Formula  Space group  System  Functional  Computed least direct gap [eV]
Ba6BiB3S12  P21/c  on the r2SCAN+rVV10 structure  DFT-HSE06  3.46